First-principles data

We ran r²SCAN on orthorhombic SnPtO₄ (space group Cmmm) and found that its cell parameter a is 6.540 angstrom, its lattice parameter b is 6.599 angstrom, its c is 3.198 angstrom, its mass density is 9.091 g/cm^3, its average nearest-neighbour interatomic distance is 2.010 angstrom and its average distance from Sn to its 6 nearest neighbors is 2.054 angstrom.

When a V_Au[0] center in rhombohedral Sc₄AuAg₂In (space group R3̄m) (32-atom supercell, referenced to the pure elements) is calculated with mBEEF (remark: doubtful: it includes the strain energy of another functional's geometry), the defect formation energy is 3.0 eV.

We ran BEEF-vdW on the (112̄0) facet of trigonal ZrNbCAs (space group P3̄m1) (6.7 Å thick film) and found that its average DOS within approximately ±0.2 eV of the Fermi level is 0.435 states/eV per atom.

When a Zn_Bi center in rhombohedral Ba₂BiSbO₆ (space group R3̄) (sublattice concentration 1/4) is calculated with TM (remark: doubtful), the M_tot per cell is 0.408 Bohr magnetons and the largest atomic spin magnetic moment is 0.025 Bohr magnetons.